Computed values

With PBEsol+SOC, we obtain for CoFe$_{2}$Se$_{4}$ [C2/m] a mean density of states in a window of roughly ±0.2 eV centred on E$_{F}$ of 0.843 states/eV per atom, a largest on-site spin moment of 1.089 μB and a maximum absolute site-resolved orbital moment m$_{orb}$ of 0.034 μB.
Calculations on BaCuSO [Pmmm] (under uniaxial strain of +1.5% in the [001] direction) with DFT (PBEsol) yield a mean density of states in a window of roughly ±0.2 eV centred on E$_{F}$ of 0.431 states/eV per atom and an average v$_{F}$ of 4.214 10⁵ m/s.
Calculations on MgGa [C2/m] with DFT (PBEsol) yield a mean density of states in a window of roughly ±0.2 eV centred on E$_{F}$ of 0.374 states/eV per atom and an average v$_{F}$ of 10.82 10⁵ m/s.
Calculations on SmNiRuGe$_{2}$ [I$\bar{4}$m2] with r2SCAN meta-GGA yield a mean density of states in a window of roughly ±0.2 eV centred on E$_{F}$ of 1.215 states/eV per atom, a spin polarization around the Fermi energy of 65.96 % and a largest on-site spin moment of 5.545 μB.
With r2SCAN meta-GGA, we obtain for URhGa5 [P4/mmm] (+0.8% uniaxial strain along [100]) a mean density of states in a window of roughly ±0.2 eV centred on E$_{F}$ of 0.473 states/eV per atom, an elastic strain energy of 0.690 meV per atom and a σ$_{uniaxial}$ (tensile > 0) of 1.556 GPa.
With DFT (PBEsol), we obtain for AuAgPd2In2 [P3m1] (+1% biaxial strain in the (0001) plane) a mean density of states in a window of roughly ±0.2 eV centred on E$_{F}$ of 0.386 states/eV per atom and an average of the two in-plane principal stresses (tension taken as positive) of 2.598 GPa.
Experimentally, Si (Fd-3m) has a shear modulus of 64 GPa (300 K) and a Young's modulus of 161 GPa (polycrystal, polysilicon). With DFT-LDA, we obtain for simple cubic Si a mean density of states in a window of roughly ±0.2 eV centred on E$_{F}$ of 0.423 states/eV per atom, a VRH shear modulus G of 27.35 GPa, a VRH Young's modulus of 75.33 GPa, a stiffness matrix element C11 of 209.7 GPa, a stiffness matrix element C12 of 48.74 GPa and a stiffness matrix element C44 of 10.55 GPa.
With optB88-vdW, we obtain for Ta$_{5}$C$_{3}$Sb$_{2}$ [R$\bar{3}$m] a mean density of states in a window of roughly ±0.2 eV centred on E$_{F}$ of 0.534 states/eV per atom.
With DFT (PBEsol), we obtain for B2 CoSi (under uniaxial strain of +1% in the [111] direction) a mean density of states in a window of roughly ±0.2 eV centred on E$_{F}$ of 0.901 states/eV per atom, an average v$_{F}$ of 2.450 10⁵ m/s, a spin polarization around the Fermi energy of -54.49 %, a largest on-site spin moment of 0.475 μB, an elastic strain energy of 0.654 meV per atom and a σ$_{uniaxial}$ (tensile > 0) of 2.035 GPa.
With OFR2, we obtain for Ta$_{4}$Mo$_{3}$Ir [Pmmm] (biaxially strained by +2.4% in the (001) plane) a mean density of states in a window of roughly ±0.2 eV centred on E$_{F}$ of 0.567 states/eV per atom, an elastic strain energy of 20.35 meV per atom and an average of the two in-plane principal stresses (tension taken as positive) of 8.167 GPa.
With r2SCAN meta-GGA, we obtain for Ti$_{5}$VAlC$_{3}$ [R3m] (+1% [0001] uniaxial strain, lateral dimensions fixed) a mean density of states in a window of roughly ±0.2 eV centred on E$_{F}$ of 0.496 states/eV per atom, a spin polarization around the Fermi energy of 44.98 % and a largest on-site spin moment of 1.338 μB.
Calculations on CuAl$_{6}$Sb$_{2}$ [P$\bar{6}$2m] with SG4 (remark: doubtful) yield a mean density of states in a window of roughly ±0.2 eV centred on E$_{F}$ of 0.417 states/eV per atom.
Calculations on ZnTiN$_{2}$ [I4$_{1}$/amd] with TM yield a mean density of states in a window of roughly ±0.2 eV centred on E$_{F}$ of 0.068 states/eV per atom.
Calculations on Nb$_{3}$WFe$_{2}$ [P4/mmm] with TM yield a mean density of states in a window of roughly ±0.2 eV centred on E$_{F}$ of 0.872 states/eV per atom, a spin polarization around the Fermi energy of 27.77 % and a largest on-site spin moment of 1.242 μB.
Calculations on S [Pm$\bar{3}$m] with WC yield a mean density of states in a window of roughly ±0.2 eV centred on E$_{F}$ of 0.443 states/eV per atom.
With rVV10, we obtain for Fe$_{2}$MnNi [Fm$\bar{3}$m] a mean density of states in a window of roughly ±0.2 eV centred on E$_{F}$ of 2.010 states/eV per atom, an average v$_{F}$ of 1.474 10⁵ m/s, a spin polarization around the Fermi energy of -23.28 % and a largest on-site spin moment of 2.401 μB.
Calculations on Sr$_{4}$Al$_{5}$Zn [Amm2] with HSE06 hybrid DFT yield a mean density of states in a window of roughly ±0.2 eV centred on E$_{F}$ of 0.502 states/eV per atom.
With MN12-SX, we obtain for YPt$_{7}$ [Fm$\bar{3}$m] (constrained to the ScPt$_{7}$ lattice) (remark: doubtful) a mean density of states in a window of roughly ±0.2 eV centred on E$_{F}$ of 0.706 states/eV per atom.
With DFT (PBEsol), we obtain for Zr$_{6}$CrAs$_{2}$ [P$\bar{6}$2m] (at 10 GPa) a mean density of states in a window of roughly ±0.2 eV centred on E$_{F}$ of 0.730 states/eV per atom.
With TM, we obtain for UZnGa [P6$_{3}$/mmc] a mean density of states in a window of roughly ±0.2 eV centred on E$_{F}$ of 1.222 states/eV per atom, a spin polarization around the Fermi energy of 35.59 % and a largest on-site spin moment of 2.445 μB.
With r²SCAN-L, we obtain for ordered Hf$_{0.5}$Zr$_{0.5}$TiNiRu [P$\bar{4}$m2] a mean density of states in a window of roughly ±0.2 eV centred on E$_{F}$ of 0.964 states/eV per atom.
Calculations on ordered LaSe$_{0.8}$S$_{0.2}$ [I4/mmm] with r²SCAN+D4+SOC yield a mean density of states in a window of roughly ±0.2 eV centred on E$_{F}$ of 0.612 states/eV per atom.
Calculations on SnBiAs$_{2}$ [R3m] with HISS yield a mean density of states in a window of roughly ±0.2 eV centred on E$_{F}$ of 0.470 states/eV per atom and an average v$_{F}$ of 6.555 10⁵ m/s.
With MS-PBEl, we obtain for In3AlSn4 [Cmmm] a mean density of states in a window of roughly ±0.2 eV centred on E$_{F}$ of 0.499 states/eV per atom.
Calculations on Au2InSn [Pmmn] (started as Pmmn) with r²SCAN-L yield a mean density of states in a window of roughly ±0.2 eV centred on E$_{F}$ of 0.335 states/eV per atom.
Calculations on NiPtSe$_{2}$ [Pnnm] (constrained to the NiPdSe$_{2}$ lattice) with DFT (PBEsol) yield a mean density of states in a window of roughly ±0.2 eV centred on E$_{F}$ of 0.566 states/eV per atom.
With DFT (PBEsol), we obtain for AlW$_{5}$ [C2/m] a mean density of states in a window of roughly ±0.2 eV centred on E$_{F}$ of 0.526 states/eV per atom, a VRH shear modulus G of 127.3 GPa, a VRH Young's modulus of 330.4 GPa, a Voigt-Reuss-Hill Poisson ratio ν$_{VRH}$ of 0.298, an isotropic aggregate V$_{P}$ of 5.118 km/s and a polycrystalline transverse sound velocity of 2.746 km/s.
Calculations on HfCu$_{4}$Zn [F$\bar{4}$3m] with DFT (PBEsol) yield a mean density of states in a window of roughly ±0.2 eV centred on E$_{F}$ of 0.195 states/eV per atom.
Calculations on Ba$_{2}$Rh$_{2}$Zn [R$\bar{3}$m] with DFT (PBEsol) yield a mean density of states in a window of roughly ±0.2 eV centred on E$_{F}$ of 0.956 states/eV per atom.
Calculations on Ba2LiAg3Al4 [P-4m2] (on the lattice of Ba2LiAg3Sn4) with r2SCAN meta-GGA yield a mean density of states in a window of roughly ±0.2 eV centred on E$_{F}$ of 0.705 states/eV per atom.
Calculations on Zr$_{2}$S [P6$_{3}$/mmc] with GFN1-xTB (tight binding) yield a mean density of states in a window of roughly ±0.2 eV centred on E$_{F}$ of 3.949 states/eV per atom.
With DFT-LDA, we obtain for InAl3Se2Te4 [Imm2] a mean density of states in a window of roughly ±0.2 eV centred on E$_{F}$ of 0.456 states/eV per atom.